{"compound": "interfacial W in the Mo(110)/Ti-TiN(111) coincidence interface (Ti-terminated TiN)", "system": "one solute per 0.98 nm² of interface, lattice-matched at 14:13 surface cells with a 0.8° twist, mismatch strain of 0.2% and -2.7% taken up by TiN", "method": "r2SCAN", "remark": "not checked against measurements; an idealized interface, with no sites tried inside the TiN", "E_seg,min (from a bulk Mo substitutional site, negative if bound) [eV]": 0.00}
{"compound": "SiO2 on the polar faces of 4H-SiC (model 4)", "system": "O atom (bonded to 2 Si at 1.64 to 1.65 Å with an angle of 130°; 2.8 Å from the defect's centre; 0.8 Å into the amorphous SiO2 from the interface at the Si face (0001) of 4H-SiC) at a C dangling bond (backed by three C, a C on a Si site of the top layer) with added OH (charge 0; 0.2 Å into the amorphous SiO2 from the interface at the Si face (0001) of 4H-SiC) in a stack", "method": "r2SCAN ΔSCF on HSE06 geometries", "remark": "atoms' shifts narrowly missed their lab check; one small model of the interface", "O 1s chemical shift from the average binding energy in the bulk-like region of the amorphous SiO₂ in the absence of the defect [eV]": -0.71}